Calculated properties

hybrid DFT (HSE06) predicts that a neutral missing Zr atom (6-fold site) in Zr5TaGe4 in P4/m (30-atom supercell) has a density of states within about 0.4 eV of the Fermi level of 0.494 states/eV per atom.

DFT-PBEsol predicts that the (010) surface of FeCoSi in Pnma (7.4 Å film) has a calculated band gap of 0.0 eV.